Computed values

Formula & Symmetry & Case & Theory & Result \\
\hline
C54 TiSi2 & Fddd & W substituting for Ti, 1 in 12 & DFT-PBEsol & lattice constant a 4.758 Å; lattice constant b 8.175 Å; lattice constant c 8.501 Å; mean distance from the doped site to its 10 nearest neighbours 2.666 Å; change in volume per atom -0.473 % \\
Ir5Co3Al8 & Amm2 & - & DFT (LDA) & lattice constant a 2.928 Å; lattice constant b 5.841 Å; lattice constant c 23.23 Å \\